crystal, symmetry, functional, remark, enthalpy of mixing ΔH_mix from the Pmm2 end members MnPd₅Ni₆ and MnAu₅Ni₆ [meV per atom]
MnPd₃Au₂Ni₆, Pmm2, r2SCAN meta-GGA, doubtful: it includes the strain energy of another functional's geometry, -6.322